Calculated properties

| Formula | Symmetry | System | Functional | Remark | Average DOS within approximately ±0.4 eV of the Fermi level [states/eV per atom] |
|---|---|---|---|---|---|
| Pt3TeSe2S3 | Cm | - | vdW-DF-C09 | - | 0.217 |
| Ti8CO4 | P-4m2 | N_O (site 2 of 3), site fraction 1/8 | OFR2 | - | 0.659 |
| Sc2NbB6 | P6/mmm | - | AM05 | - | 0.176 |
| W | Im-3m | - | MS0 | doubtful | 0.565 |